When a surface Si atom (bonded to 3 Co and 3 Si, and to Br of the adsorbate; 0.1 Å below the adsorbate-free surface's top heavy atom) beside adsorbed atomic Br on bare CoSi2(111), ending in a Si-Co-Si trilayer (coverage 0.91 per nm²) is calculated with r2SCAN+rVV10, the distance from Si to its nearest bonded Co neighbour is 2.22 Å, the d$_{max}$(Si–Co) is 2.33 Å, the smallest bond length d(Si–Si) is 2.55 Å, the longest Si–Si bond length is 2.59 Å and the length of the Si-Br bond to the adsorbed species is 2.35 Å.